Calculated properties

DFT (LDA) predicts that Al/Nb co-substituted Pca2₁ ZrO2 (Al on 12.5% of cation sites, Nb on 12.5% of cation sites) (stress-free, one quasi-random Zr24Al4Nb4O64 cell, single domain, axis 1 the long one and 3 along the polarization as counted from fluorite) (remark: not checked against measurements; uncertain, as one strain is very soft) has a piezo coefficient d33 of -2.8 pm/V, a piezo coefficient d31 of -6.0 pm/V, a piezo coefficient d32 of -2.5 pm/V, a piezo coefficient d15 of -3.3 pm/V and a piezo coefficient d24 of 17.7 pm/V.
DD-RSH-CAM predicts that Nb on Sn's site in α-SnO [P4/nmm] (remark: an unsure finite-size correction; less sure for a partly filled d or f shell; a charge may not be stable; the host's gap may be too wide; this method missed its lab check) has an E(+2/+1) - E_VBM of 0.25 eV and an E_CBM - E(+2/+1) of 0.25 eV.
HSE06 + Boltzmann transport with a constant mean free path gives hexagonal GaNiHf [P-62m, No. 189] (r2SCAN structure) (remark: not checked against measurements) a three-axis-averaged transverse orbital Δρ/ρ(0) at Bℓ = 100 T nm (ℓ the mean free path) of 0.61 %, a three-axis-averaged transverse orbital Δρ/ρ(0) at Bℓ = 1000 T nm (ℓ the mean free path) of 39 %, an orbital Δρ/ρ (B ∥ I, three-axis average, Bℓ = 100 T nm) of 0.38 % and an orbital Δρ/ρ (B ∥ I, three-axis average, Bℓ = 1000 T nm) of 22 %.
DFT-HSE06 predicts that Zr-doped wurtzite AlN with Zr on 18.8% of cation sites and charge-compensating vacancies on 6.25% of cation sites (stress-free, one quasi-random Al36Zr9N48 cell) (remark: the same calculation in r2SCAN+rVV10 missed its lab check) has a basal-plane high-frequency permittivity ε_∞,11, 3 ∥ c of 4.77 and an out-of-plane optical dielectric constant (parallel to c) of 4.97.
B2GP-PLYP-D3(BJ)//ωB97X-D3(BJ) predicts that the gas-phase dissociative ionization e⁻ + ZrCl(OMe) → ZrCl⁺ + OCH3 + 2 e⁻ (remark: not checked against measurements; a ground state's spin is unsure) has a 0 K thermochemical threshold energy of 11.85 eV.
HSE06 on r²SCAN+rVV10 geometries gives non-polar orthorhombic (Pbcn) HfO2 with Al on 3.12% of the cation sites and F on 1.56% of the anion sites (stress-free, one quasi-random Hf31AlO63F cell) (remark: not checked against measurements) a top of the occupied states relative to that of the polar Pca2_1 phase, anion-aligned of -0.31 eV and a conduction-band offset relative to the polar Pca21 phase (anion-aligned) of -0.02 eV.
DFT-HSE06 gives the O-site N dopant in amorphous InGaZnO (In/Ga/Zn = 3/1/2) (at an O site originally bonded to Ga at 1.85 Å, Zn at 2.02 Å, Zn at 2.05 Å, In at 2.11 Å) (remark: a learned potential made the glass; not checked against measurements, and a related check on crystals missed; one site in one model; includes a lasting rearrangement of the glass) an E(+1/−1) - E_VBM of 1.72 eV.
DFT-r2SCAN gives interstitial O in amorphous Ga-Zn-O with an Ga/Zn atomic ratio of 1/2 (at a site where it rests at charge 0 as a peroxide ion, with O bonded to Zn at 1.97 Å, Ga at 2.21 Å, Zn at 2.24 Å, and O bonded to Zn at 1.93 Å, Zn at 2.00 Å) (remark: a learned potential made the glass; not checked against measurements, and a related check on crystals missed; a single hole may be bound too weakly; one site in one model; includes a lasting rearrangement of the glass) a U_eff of -0.20 eV.
DFT-HSE06 predicts that an O vacancy with added 2 F near the interface of amorphous SiO2 on amorphous InGaZnO4 (5.6 Å into the amorphous SiO2 from interface 1) (remark: one site in one model; the defect moves or rebonds away from this site; this method missed its lab check) has a (+2/+1) charge transition level above the a-InGaZnO4 VBM of 0.20 eV.
DFT-HSE06 predicts that B on C's site next to N on C's site in 4H-SiC [P63mc] (4H polytype, charge +1, spin 1/2, on the hexagonal site of C and the quasi-cubic site of C, about C1 symmetry, nucleus: N with 4 Si at 1.89 to 1.91 Å, part of the defect, 3.09 Å from the atom with the most spin) has a principal component of A(¹⁴N) with the smallest absolute value of -0.45 MHz, a nitrogen-14 hyperfine interaction tensor eigenvalue with the middle absolute value of 0.46 MHz, a largest-magnitude principal value of the ¹⁴N hyperfine tensor of -0.60 MHz and a core spin-polarisation contribution to the ¹⁴N Fermi contact term of -0.29 MHz.
scalar-relativistic r²SCAN gives an isolated neutral S–Se atom pair (lowest electronic state found) an energy separation of the two lowest-lying electronic configurations found at an internuclear distance of 0.3 Å of 0.15 eV, an energy separation of the two lowest-lying electronic configurations found at an internuclear distance of 0.35 Å of 0.04 eV, an energy separation of the two lowest-lying electronic configurations found at an internuclear distance of 0.4 Å of 0.79 eV, an energy separation of the two lowest-lying electronic configurations found at an internuclear distance of 0.6 Å of 0.09 eV and an energy separation of the two lowest-lying electronic configurations found at an internuclear distance of 0.7 Å of 0.45 eV.
CCSD(T)//ωB97X-D3(BJ) predicts that the gas-phase reaction Al(CH3)3 + cyclo[NHSiH2NHSiH2] → Al(cyclo[NSiH2NHSiH2])(CH3)2 + CH4 (second reactant: a molecular model of a silazane ring of two Si; surface modeled: silicon nitride) (remark: not checked against measurements; a structure keeps a stray imaginary mode) has a 298 K reaction enthalpy of -127.1 kJ/mol.
detailed balance with unit sticking on rev-vdW-DF2 predicts that MoF3 adsorbed on Si-terminated Mo3Si(110) (remark: this method missed its lab check on binding energies) has a base-10 logarithm of the desorption rate constant in s⁻¹ at 200 °C of -21.5, a base-10 logarithm of the desorption rate constant in s⁻¹ at 300 °C of -14.7 and a base-10 logarithm of the desorption rate constant in s⁻¹ at 400 °C of -9.9.
r²SCAN ΔSCF gives an O atom (neighbours Zn at 1.86 Å (which has 4 O), Zn at 1.90 Å (4 O), Zn at 1.92 Å (4 O); 3.65 Å from the defect) at interstitial H (charge -1; as H on metal; nearest metals Zn at 1.7 Å, Zn at 1.7 Å, Zn at 2.5 Å, Zn at 2.7 Å and Zn at 2.8 Å) in a-In-Zn-O (cation ratio In:Zn = 1:3) (remark: not checked against measurements; a learned potential made the glass; usually not the lowest form at this charge; without the cell's charged background, about 0.2 eV higher per unit of positive charge) an O 1s core-level binding energy shift relative to the O average in the defect-free film of -0.89 eV.
DFT-r2SCAN predicts that interstitial Rb in a-SiCN:H with 39 at.% H (Fermi level at mid-gap) (remark: not checked against measurements; the glass is a bond-switching model) has a thermodynamically stable charge state of 1 e.
r²SCAN on r²SCAN+rVV10 geometries gives a C atom (in C4H12NSi; bonded to 2 H, N and C; one of 2 alike) of the adsorbed product of the step O-H* + SiH2(NEt2)2 → O-SiH2(NEt2)* + HNEt2 on (101) surface of α-cristobalite SiO2 with a single-silanol density of 4.9 nm⁻² (coverage 0.61 per nm²) (remark: the product may have lower forms) an atoms-in-molecules (AIM) charge on C in the ground state of 0.43 e, a net Bader charge of the core-ionized carbon atom, core-hole charge included of -0.75 e, a change in adsorbate Bader electron population from the ground state to the core-hole state (overestimates electron transfer) of 0.08 and an initial-state C 1s CLS range over like atoms (max − min) of 0.24 eV.
rev-vdW-DF2 on r²SCAN+rVV10 geometries gives one N2 molecule in threefold-coordinated (sp²) amorphous BN (at one cell's lowest site, centred 3.23 Å from the nearest atom of the undisturbed glass, closest contact N to B 3.07 Å) (remark: not checked against measurements; the glass is a bond-switching model; for the intact gas, which may also react with the glass) a dissolution energy (referenced to the free gas, negative if favorable) of -0.38 eV.
RPBE + transition-state theory with r²SCAN vibrations predicts that tetragonal tantalum trialuminide (Al3Ta) [I4/mmm, No. 139] (stoichiometric crystal, D022 structure) (remark: the same calculation in r2SCAN missed its lab check on diffusion in compounds; a lower path may exist) has an activation energy for net-transport (non-tracer) diffusion of whole formula units in the basal plane at 300 °C of 3.60 eV, a log10 of the mass-transport (not tracer) diffusion coefficient of whole formula units in cm²/s at 100 °C in the basal plane of -48.7, a log10 of the mass-transport (not tracer) diffusion coefficient of whole formula units in cm²/s at 300 °C in the basal plane of -31.7 and a log10 of the mass-transport (not tracer) diffusion coefficient of whole formula units in cm²/s at 400 °C in the basal plane of -27.0.
r²SCAN+rVV10 predicts that the reaction Zn* + F* + HCl(g) → ZnCl* + HF(g) at a top Zn atom (originally bonded to 5 F) on ZnF2(110) slab (1.65 nm² cell) (remark: not checked against measurements) has an energy change on ligand uptake of -0.25 eV.
DFT-r2SCAN predicts that a Ge dangling bond (backed by two Si and one Ge) with added H near the interface of SiO2 on relaxed Si0.25Ge0.75(001) (1.4 Å into the Si0.25Ge0.75 from interface 1) (remark: one site in one model; a lower structure may be missing; the same calculation in HSE06 missed its lab check) has a binding energy E_b referenced to an isolated H atom, positive for a bound state, with the defect charge unchanged at 0 of 3.10 eV, an energy cost of removing the bound H as a free atom with the Fermi energy at the valence band edge E_v of Si0.25Ge0.75 of 3.10 eV, a H binding energy relative to the gas-phase atom (positive when bound, E_F midway between the VBM and CBM of Si0.25Ge0.75) of 3.10 eV and a H binding energy relative to the gas-phase atom (positive when bound, electron chemical potential at the Si0.25Ge0.75 CBM) of 2.91 eV.
PBE0-D3(BJ) gives the gas-phase reaction SeH(NiPr2) → SeH(NHiPr) + propene (remark: not checked against measurements) a one-step activation enthalpy at 298 K of 252.9 kJ/mol and an activation entropy ΔS‡ at T = 298 K and p = 1 bar for a single step of 2 J/(mol K).
DFT-r2SCAN predicts that an O atom (bonded to 2 Ga and 1 Zn; 2.96 Å from the defect) at an O vacancy (charge 0; the missing O was bonded to 1 In, 1 Ga and 1 Zn; nearest metals In at 1.6 Å, Ga at 1.7 Å, Zn at 2.2 Å, Zn at 3.0 Å and Ga at 3.6 Å) in amorphous InGaZnO4 (remark: not checked against measurements; a learned potential made the glass; with the core hole its sign may differ) has an initial-state contribution to the O 1s binding energy shift from the average over O atoms in the defect-free film of 0.03 eV and a change in the atom's initial-state O 1s binding energy on introducing the defect of 0.03 eV.
DFT-PBEsol gives polar orthorhombic (Pca21) HfO2 with Eu on 12.5% of the cation sites and compensating vacancies on 3.12% of the O sites (stress-free, one quasi-random Hf28Eu4O62 cell, single domain, axis 1 the long one and 3 along the polarization as counted from fluorite) (remark: not checked against measurements) an elastic stiffness C44 of 74 GPa, an elastic stiffness C55 of 53 GPa and an elastic stiffness C66 of 99 GPa.
r²SCAN-D4//ωB97X-D3(BJ) predicts that the gas-phase dissociative electron attachment e⁻ + Ta(NtBu)(NEtMe)2 → Ta(NtBu)(NEtMe) + NEtMe⁻ (remark: not checked against measurements) has a 0 K thermochemical threshold energy of 3.41 eV.
DFT-r2SCAN gives the non-polar Pbcn phase of HfO2 with 12.5% of the cations replaced by In and 12.5% by Ta (stress-free, one quasi-random Hf24In4Ta4O64 cell) (remark: not checked against measurements) an energy relative to the polar orthorhombic Pca2_1 phase of -21.4 meV per formula unit.
r²SCAN+rVV10 predicts that one Ta atom on substrate-free monolayer 1H-WSe2 with an isolated O_Se point defect in the top Se sublayer (where it lands from above, in a periodic sheet of 81 atoms) has an absolute HOMO level on the vacuum scale, atom side of -4.18 eV and a lowest unoccupied level relative to vacuum on the atom side of -3.85 eV.
DFT-r2SCAN predicts that a Zn atom (bonded to 4 O; 3.87 Å from the defect) at an O vacancy holding one H (charge +1; as H on metal; the missing O was bonded to 2 In and 1 Zn; nearest metals In at 2.1 Å, In at 2.1 Å, Zn at 2.2 Å, In at 3.2 Å and Zn at 3.2 Å) in a-InGaZnO (In:Ga:Zn = 5:1:3) (remark: such values missed their lab check; a learned potential made the glass) has a QCC C_Q for Zn-67 of -30.6 MHz and an electric field gradient asymmetry parameter of 0.54.
r²SCAN + Boltzmann transport with a constant relaxation time predicts that orthorhombic ZnPdY [Pnma, No. 62] (r2SCAN structure, axes b < a < c) (remark: this method missed its lab check on Hall coefficients for a constant mean free path; so anisotropic that a polycrystal's value can lie far from the mean) has an ordinary Hall effect (OHE) coefficient in a weak a-axis magnetic field at 295 K (negative for electrons) of 2.19 ×10⁻¹⁰ m³/C, an ordinary Hall coefficient R_0 at 295 K in a weak field parallel to b (negative for electron-like carriers) of 4.61 ×10⁻¹⁰ m³/C, an initial slope dρ_H/dB of the ordinary Hall resistivity at 295 K for B ∥ c (negative if electron-like) of 1.80 ×10⁻¹⁰ m³/C and a direction-averaged ordinary low-field Hall coefficient R_H at 295 K (negative for electrons) of 2.87 ×10⁻¹⁰ m³/C.
DFT-HSE06 predicts that Mo on Hf's site in HfO2 [Pca21] has a full width at half maximum of the emission band at room temperature for electron capture at charge +1 of 0.72 eV.
transition-state theory on rev-vdW-DF2//r²SCAN+rVV10 (no better than guessing on published processes) gives the initial uptake of (cyclopentadienyl)tris(dimethylamido)hafnium after the inhibitor butanal (100 Pa; a full layer wherever it stays) on bare Ru(0001) as against amorphous HfO2 with 6.7 × 10¹⁴ OH/cm² (precursor at 10 Pa) (remark: this method missed its lab check on sticking probabilities; first steps on ideal surfaces, not a film's selectivity; one patch of a glass that a learned potential made; this approach missed its lab check on selectivity; uptake on HfO2 is rough; uptake on Ru(0001) may be too high) a log10 uptake rate on Ru(0001) minus log10 uptake rate on HfO2 at 150 °C of -16.3, a log10 uptake rate on Ru(0001) minus log10 uptake rate on HfO2 at 250 °C of -15.3 and a log10 uptake rate on Ru(0001) minus log10 uptake rate on HfO2 at 350 °C of -14.2.
DFT-r2SCAN gives an In atom (bonded to 5 O; to 6 O without the defect; 2.70 Å from the defect) at an O vacancy (charge +2; the missing O was bonded to 3 In and 1 Zn; nearest metals Zn at 2.5 Å, In at 2.6 Å, In at 2.7 Å, In at 2.7 Å and In at 3.0 Å) in amorphous In-Zn oxide (In:Zn = 5:1) (remark: not checked against measurements; a learned potential made the glass; without the cell's charged background, about 0.2 eV higher per unit of positive charge; with the core hole its sign may differ) an initial-state contribution to the In 1s binding energy shift from the average over In atoms in the defect-free film of 0.37 eV and a change in the atom's initial-state In 1s binding energy on introducing the defect of 0.36 eV.
PBEsol ΔSCF on r²SCAN+rVV10 geometries predicts that a C atom (bonded to 3 F and C; one of 2 alike) of intact adsorbed hexafluoroacetylacetone (enol) on bare NiAl(110) (coverage 1.08 per nm²) (remark: not checked against measurements) has a core-level C 1s binding-energy shift (relative to C bonded to 3 F and C in gaseous Hhfac, 1.34, 1.34, 1.34 and 1.52 Å from its heavy neighbours, after adding the adsorbate-free surface's work function) of -2.69 eV.